Calculations on the recoil ejection of SiF(NH2)2 from the surface of rearranged form of amorphous Si3N4 with NH2 and NH, then modified (added HF: 5.2 per nm²) (kick along the outward normal to the group SiF(NH2)2 as a whole, which has 1 Si-N bond to the surface and whose Si lies 1.87 Å below the highest atom, 1.16 nm² cell at 0 K) with r2SCAN molecular dynamics (remark: not checked against measurements; a learned potential made the glass) yield an estimated kinetic energy of outward center-of-mass motion of escaped SiF(NH2)2 for a recoil of 11.61 eV of 0.73 eV and an estimated kinetic energy of outward center-of-mass motion of escaped SiF(NH2)2 for a recoil of 12.52 eV of 2.06 eV.